Relaxed structures from a DFT study of a Ga dangling bond (backed by three N) near the interface of HfO2 on GaN(0001)

They can include metastable forms and reference structures, such as a clean host or a free molecule. Learned potentials proposed many of the starting structures, and made any amorphous part.

A reaction's end (Ga75H5Hf36N75O74, net moment 1 μB), relaxed in r2SCAN:
265
Lattice="11.4785 0 0 -0.4415 11.47 0 0.3635 -0.1144 23.3649" pbc="T T T"
N 6.716 0.414 0.077
N 8.943 2.598 0.074
N 5.766 3.372 0.079
N 2.557 3.97 0.108
N 10.976 4.725 0.135
N 4.889 6.37 0.12
N 1.832 7.018 0.127
N 10.25 7.866 0.088
N 0.992 10.249 0.101
N 0.562 1.589 0.169
N 6.997 8.627 0.208
N 4.161 9.338 0.21
N 8.008 5.63 0.265
N 9.326 10.921 0.313
N 3.666 0.971 0.369
Ga 4.359 4.561 0.72
Ga 0.555 8.423 0.69
Ga 8.816 9.07 0.709
Ga 8.48 0.841 0.775
Ga 10.728 2.914 0.804
Ga 7.539 3.784 0.773
Ga 1.257 5.26 0.791
Ga 9.834 6.104 0.817
Ga 5.836 10.072 0.835
Ga 2.794 10.589 0.76
Ga 5.389 1.62 0.866
Ga 2.24 2.196 0.887
Ga 6.63 6.851 0.945
Ga 3.545 7.597 0.882
Ga -0.341 11.384 0.973
N 8.465 0.763 2.744
N 7.57 3.817 2.748
N 4.436 4.574 2.719
N 0.509 8.392 2.7
N 8.88 9.136 2.716
N 5.376 1.541 2.8
N 2.263 2.258 2.825
N 10.674 3.006 2.779
N 1.352 5.319 2.758
N 9.773 6.103 2.774
N 6.66 6.855 2.849
N 3.571 7.619 2.812
N 5.822 9.975 2.793
N 2.724 10.665 2.755
N -0.379 11.415 2.873
Ga 6.708 0.273 3.42
Ga 3.604 0.979 3.398
Ga 8.899 2.538 3.398
Ga 5.791 3.337 3.388
Ga 2.688 4.06 3.398
Ga 11.08 4.805 3.406
Ga 8.018 5.59 3.425
Ga 4.881 6.334 3.424
Ga 1.79 7.105 3.396
Ga 10.221 7.896 3.376
Ga 7.129 8.667 3.404
Ga 4.052 9.416 3.397
Ga 0.976 10.138 3.417
Ga 9.305 10.912 3.402
Ga 0.498 1.75 3.453
N 5.799 3.317 5.344
N 6.697 0.243 5.364
N 3.596 0.994 5.351
N 0.492 1.766 5.395
N 8.896 2.536 5.364
N 2.698 4.071 5.359
N 11.087 4.828 5.374
N 8.011 5.602 5.38
N 4.904 6.36 5.372
N 1.806 7.116 5.365
N 10.211 7.891 5.353
N 7.128 8.653 5.365
N 4.042 9.406 5.358
N 0.947 10.16 5.376
N 9.321 10.93 5.361
Ga 11.532 -0.029 5.989
Ga 8.459 0.747 5.998
Ga 5.366 1.518 5.959
Ga 2.271 2.275 5.975
Ga 10.657 3.052 6.023
Ga 7.569 3.813 5.987
Ga 4.467 4.579 5.986
Ga 1.371 5.337 6.012
Ga 9.777 6.114 6.015
Ga 6.672 6.875 6.002
Ga 3.574 7.631 5.998
Ga 0.487 8.384 6.019
Ga 8.888 9.154 6.018
Ga 5.803 9.925 5.992
Ga 2.717 10.678 5.986
N 11.532 -0.007 7.947
N 5.375 1.505 7.9
N 2.275 2.281 7.921
N 7.578 3.816 7.938
N 4.479 4.584 7.929
N 5.795 9.919 7.945
N 2.708 10.682 7.934
N 8.462 0.742 7.95
N 10.67 3.066 7.996
N 1.375 5.341 7.984
N 9.774 6.12 7.989
N 6.666 6.883 7.967
N 3.568 7.631 7.964
N 0.475 8.386 7.986
N 8.885 9.167 7.986
Ga 3.609 1.007 8.524
Ga 5.798 3.289 8.521
Ga 6.687 0.229 8.565
Ga 0.527 1.767 8.583
Ga 8.892 2.526 8.563
Ga 2.725 4.056 8.555
Ga 7.996 5.609 8.584
Ga 4.896 6.362 8.6
Ga 1.81 7.126 8.622
Ga 7.114 8.667 8.624
Ga 4.032 9.416 8.586
Ga 0.936 10.187 8.559
Ga 9.342 10.95 8.618
Ga 11.092 4.86 8.653
Ga 10.187 7.899 8.665
N 3.629 1.01 10.446
N 5.804 3.273 10.444
N 6.699 0.217 10.507
N 8.898 2.518 10.521
N 2.766 4.041 10.494
N 7.974 5.608 10.532
N 4.016 9.422 10.541
N 0.929 10.2 10.498
N 0.556 1.78 10.557
N 4.87 6.365 10.569
N 1.784 7.124 10.612
N 7.101 8.683 10.589
N 9.358 10.97 10.591
N 11.102 4.88 10.677
N 10.162 7.921 10.655
Ga 7.542 3.797 11.028
Ga 5.386 1.507 11.119
Ga 2.363 2.269 11.129
Ga 10.669 3.044 11.085
Ga 2.699 10.727 11.085
Ga 11.571 -0.004 11.202
Ga 8.43 0.733 11.152
Ga 4.528 4.538 11.151
Ga 1.479 5.278 11.172
Ga 6.656 6.896 11.164
Ga 3.557 7.665 11.2
Ga 0.465 8.463 11.158
Ga 5.754 9.956 11.232
Ga 9.685 6.138 11.323
Ga 8.831 9.213 11.283
O 5.352 1.292 12.911
O 10.618 2.797 12.938
O 7.527 3.695 12.878
O 2.512 10.998 12.874
O 2.49 2.344 13.011
O 4.857 4.252 12.97
O 2.13 5.256 12.973
O 6.403 6.889 13
O 0.605 8.621 13.035
O 0.351 0.035 13.091
O 8.272 0.784 13.051
O 9.214 6.311 13.087
O 3.37 7.877 13.083
O 8.574 9.607 13.112
O 5.666 9.905 13.084
H 9.421 9.741 13.556
Hf 1.533 7.014 13.899
Hf 0.726 1.963 14.03
Hf 8.83 2.554 13.956
Hf 6.569 5.106 14.118
Hf 3.972 0.808 14.155
Hf 5.102 8.003 14.21
H 10.828 0.153 14.299
Hf 3.467 4.372 14.414
Hf 1.315 10.155 14.398
Hf 6.998 10.929 14.425
O 11.428 5.957 14.656
O 4.748 6.05 14.655
O 8.692 4.269 15.021
Hf 9.427 6.247 15.034
O 6.705 8.98 15.037
O 1.899 0.77 15.142
O 1.553 3.398 15.207
O 3.177 10.442 15.166
O 10.477 2.139 15.442
O 2.426 5.914 15.439
O 5.714 0.358 15.475
O 4.023 2.483 15.457
O 1.506 8.268 15.488
O 7.874 1.835 15.63
O 7.418 6.444 15.651
O 5.977 4.104 15.754
O -0.104 10.142 15.83
O 8.539 10.68 15.828
O 4.279 8.383 16.172
Hf 0.697 4.921 16.314
O 9.689 7.957 16.25
Hf 10.687 0.206 16.576
Hf 6.037 2.2 16.679
Hf 7.771 8.762 16.686
O 9.996 5.224 16.79
Hf 9.292 3.158 16.943
Hf 4.304 10.421 16.855
Hf 2.546 2.189 17.042
Hf 2.954 7.141 17.026
Hf -0.02 8.598 17.235
O 6.29 10.118 17.213
O 4.616 5.838 17.312
O 2.437 4.312 17.353
Hf 6.634 5.469 17.433
O 0.816 1.256 17.497
O 0.713 6.568 17.487
O 7.455 3.472 17.628
O 3.553 0.486 17.683
O 11.399 3.717 17.735
O 1.984 8.873 17.923
O 9.797 1.46 18.011
O 6.825 7.488 17.991
O 4.439 2.814 18.107
O 10.604 10.262 18.159
O 6.078 0.858 18.307
O 8.222 9.509 18.688
Hf 3.808 4.709 18.805
Hf 10.438 5.586 18.838
O 8.461 5.815 18.752
O 4.423 9.824 18.849
O 3.064 6.713 19.088
O 10.492 7.653 19.105
Hf 11.506 2.255 19.177
Hf 6.398 10.53 19.203
O 2.154 2.666 19.324
O 5.846 4.877 19.272
Hf 4.311 1.134 19.609
O 9.996 3.691 19.637
Hf 7.931 7.55 19.739
Hf 2.857 8.936 19.727
Hf 9.654 10.466 19.937
O 11.395 0.568 20.322
O 2.353 10.743 20.34
O 8.362 0.161 20.42
O 6.454 8.904 20.471
O 5.709 0.052 20.742
O 5.543 2.493 20.678
O 1.362 5.11 20.679
O 1.362 7.898 20.864
O 3.89 4.678 20.968
O 10.057 5.894 21.035
O 9.055 8.729 21.008
O 4.005 7.909 21.129
Hf 6.128 4.399 21.173
O 6.905 6.435 21.197
O 11.184 9.853 21.213
O 11.655 2.87 21.27
O 7.907 3.407 21.279
Hf 10.853 7.82 21.288
O 2.954 1.482 21.358
Hf 2.126 3.332 21.426
Hf 2.634 6.426 21.405
Hf 7.086 1.331 21.49
Hf 1.438 -0.054 21.608
Hf 9.96 3.921 21.655
Hf 5.776 8.005 22.074
H 8.255 5.757 22.64
H 3.978 0.961 22.715
H 9.787 10.814 22.665

A reaction's end (Ga75H5Hf36N75O74, net moment 1 μB), relaxed in r2SCAN:
265
Lattice="11.4785 0 0 -0.4415 11.47 0 0.3635 -0.1144 23.3649" pbc="T T T"
N 6.719 0.424 0.064
N 8.949 2.604 0.052
N 5.779 3.383 0.056
N 2.564 3.978 0.098
N 10.977 4.726 0.122
N 4.893 6.382 0.096
N 1.831 7.026 0.125
N 10.252 7.877 0.089
N 1 10.254 0.098
N 0.574 1.588 0.154
N 7.002 8.639 0.194
N 4.166 9.348 0.198
N 8.012 5.639 0.252
N 9.328 10.929 0.312
N 3.672 0.978 0.358
Ga 4.37 4.57 0.714
Ga 0.556 8.433 0.703
Ga 8.816 9.081 0.721
Ga 8.483 0.849 0.771
Ga 10.732 2.912 0.8
Ga 7.549 3.79 0.769
Ga 1.257 5.263 0.792
Ga 9.836 6.109 0.816
Ga 5.841 10.083 0.837
Ga 2.801 10.596 0.763
Ga 5.396 1.631 0.862
Ga 2.246 2.2 0.887
Ga 6.633 6.861 0.934
Ga 3.554 7.605 0.88
Ga -0.339 11.389 0.974
N 8.467 0.764 2.738
N 7.574 3.815 2.738
N 4.442 4.573 2.707
N 1.355 5.316 2.75
N 0.512 8.393 2.699
N 8.88 9.136 2.717
N 5.379 1.543 2.792
N 2.266 2.256 2.819
N 10.676 3.001 2.77
N 9.777 6.101 2.768
N 6.663 6.856 2.838
N 3.576 7.62 2.805
N 5.824 9.977 2.789
N 2.728 10.667 2.75
N -0.377 11.416 2.87
Ga 6.711 0.275 3.422
Ga 3.609 0.979 3.402
Ga 8.901 2.535 3.402
Ga 5.797 3.336 3.39
Ga 2.695 4.058 3.397
Ga 11.082 4.799 3.404
Ga 8.019 5.587 3.42
Ga 4.886 6.332 3.422
Ga 1.795 7.103 3.393
Ga 10.222 7.894 3.377
Ga 7.129 8.666 3.408
Ga 4.055 9.417 3.399
Ga 0.98 10.141 3.419
Ga 9.306 10.914 3.406
Ga 0.502 1.748 3.456
N 5.804 3.308 5.346
N 6.7 0.239 5.366
N 3.601 0.988 5.354
N 0.495 1.757 5.397
N 8.896 2.525 5.368
N 2.704 4.06 5.356
N 11.089 4.811 5.369
N 8.01 5.588 5.373
N 4.907 6.35 5.369
N 1.812 7.107 5.356
N 10.213 7.883 5.352
N 7.127 8.646 5.368
N 4.042 9.402 5.357
N 0.95 10.158 5.375
N 9.321 10.925 5.365
Ga 8.458 0.738 6.012
Ga 5.369 1.511 5.97
Ga 2.273 2.266 5.98
Ga 10.655 3.037 6.031
Ga 7.573 3.802 5.996
Ga 4.471 4.568 5.989
Ga 1.374 5.327 6.004
Ga 9.777 6.098 6.002
Ga 6.676 6.863 6.001
Ga 3.579 7.624 5.995
Ga 0.494 8.379 6.007
Ga 8.888 9.148 6.019
Ga 5.802 9.922 5.993
Ga 2.719 10.674 5.993
Ga 11.091 11.434 5.995
N 5.379 1.493 7.915
N 2.272 2.265 7.931
N 4.481 4.566 7.937
N 5.788 9.915 7.948
N 2.708 10.675 7.945
N 11.527 -0.02 7.958
N 8.456 0.723 7.974
N 10.662 3.037 8.011
N 7.581 3.797 7.955
N 1.375 5.327 7.977
N 9.772 6.092 7.972
N 6.669 6.863 7.971
N 3.575 7.623 7.963
N 0.488 8.379 7.971
N 8.883 9.154 7.995
Ga 3.612 0.998 8.537
Ga 5.802 3.273 8.538
Ga 2.721 4.043 8.55
Ga 6.681 0.215 8.592
Ga 0.527 1.747 8.601
Ga 8.884 2.501 8.594
Ga 11.091 4.835 8.637
Ga 8.001 5.59 8.591
Ga 4.896 6.347 8.594
Ga 1.816 7.113 8.605
Ga 10.204 7.867 8.614
Ga 7.097 8.655 8.607
Ga 4.032 9.407 8.594
Ga 0.934 10.178 8.565
Ga 9.344 10.938 8.631
N 6.686 0.198 10.549
N 3.633 1.004 10.466
N 5.812 3.255 10.471
N 2.758 4.029 10.493
N 0.923 10.189 10.507
N 0.556 1.751 10.587
N 8.881 2.469 10.578
N 7.984 5.586 10.56
N 4.87 6.348 10.572
N 1.793 7.108 10.598
N 10.192 7.865 10.591
N 7.074 8.675 10.581
N 4.015 9.414 10.556
N 9.359 10.935 10.643
N 11.1 4.843 10.666
Ga 2.362 2.261 11.135
Ga 10.664 3.014 11.084
Ga 7.544 3.778 11.069
Ga 4.519 4.521 11.13
Ga 1.463 5.271 11.148
Ga 6.649 6.879 11.143
Ga 0.473 8.44 11.127
Ga 8.855 9.146 11.119
Ga 2.694 10.716 11.085
Ga 8.412 0.672 11.212
Ga 5.381 1.495 11.164
Ga 3.557 7.652 11.192
Ga 11.581 -0.029 11.275
Ga 9.718 6.099 11.293
Ga 5.736 9.951 11.29
O 10.58 2.796 12.944
O 7.538 3.701 12.949
O 2.492 11.026 12.872
O 5.348 1.299 12.97
O 2.511 2.378 13.038
O 4.818 4.224 12.962
O 2.078 5.254 12.959
O 6.44 6.918 13.001
O 0.616 8.622 13.008
O 8.872 8.85 13.035
O 0.321 0.073 13.148
O 9.301 6.385 13.107
H 9.091 7.824 13.091
O 3.382 7.868 13.086
O 8.289 0.586 13.157
O 5.616 9.921 13.155
H 8.028 8.908 13.549
Hf 8.814 2.458 13.928
Hf 1.528 7.031 13.89
Hf 0.689 1.93 13.995
Hf 6.428 5.113 14.099
Hf 3.9 0.846 14.163
Hf 5.123 8.059 14.176
Hf 3.347 4.339 14.348
Hf 1.225 10.188 14.342
O 4.706 6.052 14.614
O 11.445 5.956 14.704
Hf 6.879 11.127 14.757
O 6.928 8.989 14.904
O 8.981 4.089 15.088
Hf 9.458 6.139 15.099
O 1.849 0.801 15.177
O 1.492 3.411 15.197
O 3.076 10.459 15.175
O 10.461 1.822 15.377
O 2.425 5.905 15.436
O 3.965 2.548 15.475
O 1.481 8.261 15.483
O 5.534 0.44 15.561
O 7.759 1.701 15.569
O 7.456 6.323 15.591
O 6.041 4.107 15.787
O 11.326 10.121 15.807
O 8.575 10.72 15.904
O 4.331 8.399 16.099
O 9.701 7.903 16.264
Hf 0.718 4.931 16.354
Hf 10.758 0.168 16.68
Hf 5.984 2.25 16.724
Hf 7.852 8.822 16.662
O 10.016 5.224 16.906
Hf 4.184 10.421 16.852
Hf 9.375 3.107 16.951
Hf 3.009 7.146 16.98
O 6.257 10.206 17.039
Hf 2.503 2.22 17.067
Hf 0.021 8.583 17.214
O 4.667 5.866 17.298
O 2.44 4.353 17.382
Hf 6.687 5.467 17.44
O 11.439 3.506 17.55
O 0.725 6.587 17.534
O 0.871 1.139 17.593
O 7.539 3.462 17.611
O 3.556 0.528 17.721
O 6.877 7.527 17.911
O 2.073 8.92 17.851
O 9.809 1.403 18.058
O 4.434 2.847 18.116
O 10.652 10.198 18.207
O 6.12 0.918 18.338
O 8.199 9.588 18.651
Hf 3.835 4.761 18.809
O 8.434 5.846 18.809
O 4.461 9.805 18.812
Hf 10.412 5.67 18.888
O 3.09 6.747 19.044
O 10.467 7.692 19.123
Hf 6.387 10.584 19.136
Hf 11.539 2.251 19.199
O 2.142 2.696 19.315
O 5.873 4.875 19.262
Hf 4.314 1.172 19.637
O 10.082 3.735 19.589
Hf 7.899 7.614 19.728
Hf 2.875 8.934 19.708
Hf 9.653 10.493 19.949
O 11.401 0.576 20.34
O 8.356 0.174 20.416
O 6.439 8.948 20.443
O 2.375 10.732 20.353
O 5.711 0.063 20.721
O 5.546 2.519 20.69
O 1.383 5.127 20.69
O 1.362 7.904 20.83
O 3.906 4.713 20.959
O 9.045 8.76 20.996
O 10.078 5.912 21.058
O 4.007 7.921 21.113
O 7.934 3.431 21.247
Hf 6.154 4.424 21.183
O 6.899 6.476 21.174
O 11.18 9.874 21.235
O 2.962 1.503 21.334
O 11.67 2.879 21.272
Hf 10.854 7.855 21.308
Hf 2.139 3.359 21.439
Hf 2.639 6.45 21.429
Hf 7.092 1.343 21.487
Hf 1.459 -0.054 21.624
Hf 9.984 3.93 21.654
Hf 5.78 8.042 22.068
H 8.274 5.768 22.627
H 3.992 0.965 22.705
H 9.793 10.818 22.665

A reaction's end (Ga75H5Hf36N75O74, net moment 1 μB), relaxed in r2SCAN under constraints:
265
Lattice="11.4785 0 0 -0.4415 11.47 0 0.3635 -0.1144 23.3649" pbc="T T T"
N 6.721 0.414 0.082
N 8.947 2.597 0.07
N 5.78 3.363 0.077
N 2.568 3.969 0.11
N 10.981 4.724 0.141
N 4.898 6.369 0.105
N 1.839 7.023 0.128
N 10.253 7.871 0.092
N 0.999 10.249 0.106
N 0.569 1.582 0.172
N 7.002 8.63 0.202
N 4.169 9.339 0.21
N 8.014 5.631 0.263
N 9.33 10.921 0.323
N 3.671 0.97 0.362
Ga 4.373 4.558 0.714
Ga 0.56 8.426 0.694
Ga 8.818 9.073 0.718
Ga 8.485 0.84 0.779
Ga 10.732 2.908 0.803
Ga 7.548 3.782 0.775
Ga 1.265 5.261 0.79
Ga 9.84 6.107 0.82
Ga 5.844 10.073 0.838
Ga 2.8 10.587 0.76
Ga 5.395 1.615 0.872
Ga 2.247 2.194 0.887
Ga 6.633 6.854 0.935
Ga 3.559 7.596 0.877
Ga -0.336 11.379 0.981
N 8.473 0.755 2.749
N 7.58 3.808 2.749
N 4.448 4.565 2.715
N 0.518 8.385 2.701
N 8.886 9.129 2.721
N 5.384 1.531 2.804
N 2.272 2.248 2.825
N 10.681 2.995 2.778
N 1.362 5.311 2.755
N 9.781 6.096 2.775
N 6.669 6.849 2.841
N 3.583 7.612 2.808
N 5.831 9.968 2.795
N 2.734 10.658 2.755
N -0.371 11.407 2.879
Ga 6.717 0.264 3.427
Ga 3.613 0.97 3.403
Ga 8.907 2.528 3.404
Ga 5.801 3.327 3.391
Ga 2.7 4.051 3.396
Ga 11.089 4.793 3.402
Ga 8.024 5.581 3.422
Ga 4.892 6.325 3.422
Ga 1.802 7.097 3.391
Ga 10.229 7.889 3.378
Ga 7.136 8.658 3.408
Ga 4.062 9.409 3.399
Ga 0.986 10.132 3.419
Ga 9.312 10.905 3.409
Ga 0.508 1.741 3.456
N 5.81 3.3 5.347
N 6.709 0.228 5.372
N 3.608 0.98 5.356
N 0.504 1.751 5.399
N 8.906 2.517 5.37
N 2.712 4.054 5.358
N 11.098 4.806 5.368
N 8.016 5.584 5.375
N 4.917 6.344 5.37
N 1.82 7.102 5.357
N 10.222 7.877 5.353
N 7.139 8.639 5.368
N 4.054 9.395 5.361
N 0.959 10.15 5.376
N 9.33 10.916 5.367
Ga 8.469 0.729 6.014
Ga 5.378 1.501 5.969
Ga 2.282 2.259 5.98
Ga 10.666 3.032 6.028
Ga 7.58 3.795 5.991
Ga 4.481 4.563 5.988
Ga 1.383 5.321 6.002
Ga 9.786 6.093 6
Ga 6.684 6.862 6.005
Ga 3.588 7.617 5.995
Ga 0.503 8.372 6.01
Ga 8.898 9.14 6.023
Ga 5.816 9.91 6.003
Ga 2.729 10.665 5.992
Ga 11.1 11.427 5.995
N 5.391 1.481 7.911
N 2.286 2.259 7.928
N 7.589 3.789 7.943
N 4.495 4.562 7.932
N 2.722 10.666 7.941
N 11.541 -0.026 7.953
N 8.472 0.714 7.971
N 10.678 3.035 8.002
N 1.387 5.321 7.971
N 9.781 6.085 7.964
N 6.681 6.869 7.97
N 3.586 7.613 7.957
N 0.498 8.372 7.969
N 8.901 9.145 7.991
N 5.811 9.898 7.958
Ga 3.625 0.989 8.539
Ga 5.811 3.263 8.532
Ga 2.735 4.038 8.547
Ga 6.696 0.205 8.592
Ga 0.539 1.742 8.596
Ga 8.898 2.499 8.58
Ga 11.102 4.835 8.634
Ga 8.006 5.585 8.579
Ga 4.912 6.345 8.597
Ga 1.827 7.107 8.605
Ga 10.212 7.857 8.627
Ga 7.133 8.65 8.643
Ga 4.046 9.396 8.592
Ga 0.948 10.172 8.563
Ga 9.359 10.924 8.64
N 6.704 0.186 10.541
N 3.648 0.995 10.463
N 8.9 2.481 10.548
N 5.816 3.242 10.457
N 2.771 4.027 10.485
N 7.978 5.578 10.525
N 4.029 9.4 10.543
N 0.939 10.187 10.499
N 0.571 1.755 10.575
N 11.112 4.845 10.644
N 4.888 6.348 10.565
N 1.805 7.103 10.587
N 10.211 7.84 10.585
N 7.138 8.668 10.62
N 9.381 10.931 10.622
Ga 7.549 3.776 11.05
Ga 2.378 2.258 11.131
Ga 10.679 3.022 11.075
Ga 4.534 4.519 11.127
Ga 1.473 5.267 11.141
Ga 0.482 8.435 11.122
Ga 2.713 10.705 11.091
Ga 8.44 0.679 11.179
Ga 5.4 1.482 11.163
Ga 6.673 6.877 11.164
Ga 3.569 7.643 11.196
Ga 11.595 -0.025 11.261
Ga 9.702 6.089 11.3
Ga 8.926 9.135 11.258
Ga 5.762 9.926 11.284
O 10.613 2.835 12.933
O 7.499 3.685 12.912
O 2.475 11.047 12.865
O 5.374 1.27 12.966
O 2.504 2.384 13.022
O 4.816 4.227 12.95
O 2.059 5.258 12.952
O 6.402 6.912 13.002
O 0.662 8.643 12.988
O 0.281 0.065 13.146
O 8.306 0.722 13.085
O 9.206 6.141 13.062
O 3.37 7.839 13.076
O 9.255 9.075 13.099
O 5.475 9.885 13.12
H 7.612 9.918 13.1
H 9.704 9.88 13.395
Hf 8.83 2.53 13.914
Hf 1.529 7.046 13.888
Hf 0.702 1.938 13.989
Hf 6.469 5.115 14.098
Hf 3.925 0.829 14.171
Hf 5.107 8.045 14.198
Hf 3.365 4.36 14.347
Hf 1.242 10.194 14.354
O 4.703 6.022 14.624
Hf 6.911 11.122 14.626
O 11.419 5.999 14.668
Hf 9.414 6.237 15.001
O 6.725 9.049 15.019
O 8.879 4.16 15.074
O 1.878 0.81 15.158
O 1.48 3.416 15.203
O 3.095 10.451 15.167
O 10.461 1.879 15.37
O 2.407 5.927 15.426
O 7.764 1.739 15.533
O 3.98 2.546 15.451
O 1.44 8.291 15.479
O 5.567 0.406 15.557
O 7.417 6.381 15.589
O 6.037 4.113 15.788
O 11.309 10.179 15.792
O 8.54 10.742 15.854
O 4.268 8.383 16.141
O 9.679 7.968 16.25
Hf 0.681 4.959 16.314
Hf 10.71 0.205 16.679
Hf 6.01 2.235 16.707
Hf 7.799 8.844 16.657
O 9.982 5.286 16.834
Hf 9.345 3.163 16.914
Hf 4.205 10.4 16.861
Hf 2.524 2.228 17.038
Hf 2.959 7.131 17.018
Hf -0.018 8.607 17.185
O 6.241 10.19 17.167
O 4.639 5.866 17.314
O 2.418 4.361 17.358
Hf 6.666 5.48 17.426
O 0.837 1.231 17.546
O 0.714 6.604 17.507
O 7.527 3.466 17.611
O 11.367 3.637 17.623
O 3.548 0.525 17.706
O 6.871 7.523 17.927
O 2.042 8.913 17.874
O 9.791 1.455 18.041
O 4.42 2.84 18.101
O 10.641 10.234 18.195
O 6.119 0.942 18.362
O 8.209 9.585 18.665
Hf 3.815 4.734 18.802
Hf 10.399 5.638 18.845
O 8.423 5.822 18.794
O 4.423 9.868 18.862
O 3.058 6.728 19.081
O 10.439 7.672 19.116
Hf 11.523 2.285 19.196
Hf 6.39 10.587 19.179
O 2.124 2.749 19.324
O 5.858 4.868 19.255
Hf 4.327 1.149 19.625
O 10.056 3.739 19.637
Hf 7.925 7.602 19.713
Hf 2.85 8.951 19.718
Hf 9.648 10.498 19.953
O 11.405 0.586 20.312
O 8.363 0.19 20.436
O 6.449 8.938 20.446
O 2.349 10.745 20.358
O 5.539 2.522 20.695
O 1.34 5.14 20.733
O 5.712 0.075 20.756
O 1.349 7.922 20.847
O 3.887 4.714 20.958
O 9.042 8.765 21.004
O 10.048 5.921 21.061
O 4.003 7.937 21.119
Hf 6.143 4.428 21.164
O 6.899 6.471 21.17
O 11.167 9.884 21.243
O 2.952 1.507 21.333
O 11.662 2.871 21.29
O 7.923 3.44 21.271
Hf 10.841 7.847 21.295
Hf 2.13 3.361 21.433
Hf 2.629 6.454 21.408
Hf 7.089 1.36 21.505
Hf 1.439 -0.036 21.62
Hf 9.979 3.947 21.666
Hf 5.783 8.029 22.054
H 8.273 5.758 22.637
H 3.992 0.96 22.709
H 9.797 10.806 22.676
